Computed values

We ran DFT-r2SCAN on C_i in 4H-SiC (total spin moment of 0 μB in the +2 charge state and 1 μB in the +1 charge state) (remark: this method missed its lab check) and found that its double donor level (2+/1+) above E_v is 0.65 eV and its double donor level (2+/1+) below E_c is 1.96 eV.

We ran r2SCAN+rVV10 on the ligand transfer F* + BCl3 → Cl* + BFCl2, which hands Cl to a top Al atom (originally bonded to 3 O and 3 F; already with 2 Cl in place of as many F) on α-Al2O3(0001) slab with a fluorinated surface holding 15.3 F per nm² (1.37 nm² surface cell) and found that its ZPE correction to the activation energy from the adsorbed state is -0.05 eV, its zero-point correction to the apparent activation barrier, measured from the separated reactants is -0.04 eV and its ZPE contribution to the adsorption energy of the unreacted adsorbed state is 0.01 eV.

We ran DFT-r2SCAN on an O atom (bonded to 3 In; to 4 In without the defect; 3.53 Å from the defect) at interstitial H (charge -1; as a hydroxyl; nearest metals Zn at 2.4 Å, Zn at 2.4 Å, Ga at 2.6 Å, In at 2.9 Å and In at 3.5 Å) in amorphous InGaZnO4 of low density (5.24 g/cm³) (remark: not checked against measurements; a learned potential made the glass; it may ionize in a larger cell; metals trap two of the electrons, and in HSE06 such forms are almost never as stable as charge +1; without the cell's charged background, about 0.2 eV higher per unit of positive charge; with the core hole its sign may differ) and found that its initial-state ΔBE(O 1s) vs. the O mean in the defect-free film is -0.25 eV and its defect-induced initial-state shift in the O 1s binding energy of the same atom is -0.58 eV.

We ran harmonic transition-state theory on RPBE//rev-vdW-DF2 on the splitting of RuH(PF3)3* into RuH(PF3)2* and PF3* on the RuAl(100) surface with aluminum as the outermost layer (remark: an adsorbate has partly split; only an estimate, as no saddle converged) and found that its log10 of the reverse rate constant in s⁻¹ at 300 °C, per site at unit coverages is -3.5.

When the reaction [CHO2]* + HfCp(NMe2)3 → NMe2* + [CHO2]Hf(C5H5)(NMe2)2* (HfCp(NMe2)3 = (cyclopentadienyl)tris(dimethylamido)hafnium) at a full inhibitor layer of HCOOH (bound by HCOOH → CHO2* + ½ H2; 6.7 per nm²) on clean Cu(111) surface (1.48 nm² surface unit cell, gas-phase pressure of 10 Pa) is calculated with transition-state theory on optB88-vdW//r2SCAN+rVV10 (remark: not checked against measurements; a lower path may exist; a surface atom is drawn up, over an unknown barrier; an unconfirmed saddle; the product can fall back, so it assumes a further step that takes 1 s; with estimated vibrations), the log10(r_net / s⁻¹) per site at 150 °C, competing reactions neglected is -9.2, the log10(r_net / s⁻¹) per site at 250 °C, competing reactions neglected is -10.4 and the log10(r_net / s⁻¹) per site at 350 °C, competing reactions neglected is -11.2.

When the reaction H* + H* → H2(g) (recombinative desorption) at the two atoms of one dimer (Si-H and Si-H) on H-covered Si0.25Ge0.75(001)-2×1, strained to the lattice of Si (−3.0%) (2.36 nm² cell) is calculated with transition-state theory on RPBE//r2SCAN+rVV10 (remark: r2SCAN+rVV10 missed its lab check on barriers; one random arrangement of the alloy), the common logarithm of the reaction rate constant over the barrier (s⁻¹) at T = 300 °C is -7.7, the common logarithm of the reaction rate constant over the barrier (s⁻¹) at T = 400 °C is -4.5 and the common logarithm of the reaction rate constant over the barrier (s⁻¹) at T = 500 °C is -2.2.

We ran DFT-r2SCAN on an Mg atom inserted into amorphous In2O3 (in the +2 charge state, mean over the most stable site of each cell) (remark: a learned potential made the glass) and found that its q_Bader(Mg) is 1.74 e and its total magnetization is 0 μ_B.

When the band of the Si-O stretch of OH bonded to Si (mixed with the motion of the slab's own bonds; the lower in wavenumber of 2 such; one mode per cell) at the reacting site after the step O-H* + HfCl4 → O-HfCl3* + HCl on α-cristobalite SiO2(101) surface with 4.9 single silanol groups per nm² (cell area 1.6 nm²) is calculated with r2SCAN+rVV10 (remark: not checked against measurements; the product may have lower forms), the integrated IR absorption intensity per cell, polarised along the surface normal is 35 km/mol.

When gaseous PbO (name: lead monoxide) is calculated with binary-encounter-Bethe (BEB) theory on Hartree-Fock orbitals with an ωB97M-V threshold (remark: not checked against measurements; its ionization threshold is unsure; too low, as an outer core shell is left out), the total ionization cross section at an incident electron energy of 70 eV is 5.93 Å², the total ionization cross section at an incident electron energy of 100 eV is 5.66 Å², the total ionization cross section at an incident electron energy of 200 eV is 4.40 Å², the total ionization cross section at an incident electron energy of 500 eV is 2.55 Å² and the total ionization cross section at an incident electron energy of 1000 eV is 1.54 Å².

We ran scalar-relativistic MP2 on the aluminum–antimony neutral-atom pair in isolation (lowest-lying state found, measured from the free-atom dissociation limit) (remark: not checked against measurements) and found that its interaction energy at a separation of 1.2 Å is 47.10 eV, its interaction energy at a separation of 1.3 Å is 31.76 eV, its interaction energy at a separation of 1.4 Å is 21.38 eV, its interaction energy at a separation of 1.5 Å is 14.15 eV, its interaction energy at a separation of 1.6 Å is 9.021 eV and its interaction energy at a separation of 1.8 Å is 2.852 eV.

When gaseous Ir(hfac)(cod) (name: (1,5-cyclooctadiene)(hexafluoroacetylacetonato)iridium) is calculated with ωB97X-D3(BJ), the iridium–oxygen distance (centre to ligand) is 2.074 Å, the length of the shortest bond between central Ir and ligand C is 2.084 Å, the maximum Ir–C distance (central atom to ligand) is 2.097 Å, the angle between two Ir–O bonds is 90 ° and the O-Ir-cod angle is 135 degrees.

When a vacuum-separated Hf0.5Zr0.5O2 (001) slab containing 6 cation planes and constructed from the antipolar orthorhombic structure (space group Pbca) (indexed with a = 10.0 Å, b = 5.2 Å, c = 5.1 Å, alternating Hf/Zr layers, no adsorbates) is calculated with r2SCAN+rVV10 (remark: not checked against measurements), the surface stress along the 5.24 Å cell edge (tensile positive) is 0.82 N/m, the surface stress in the in-plane direction orthogonal to the 5.24 Å edge of the surface cell (positive values tensile) is 1.18 N/m and the absolute in-plane shear surface stress parallel to the 5.24 Å cell edge is 0.00 N/m.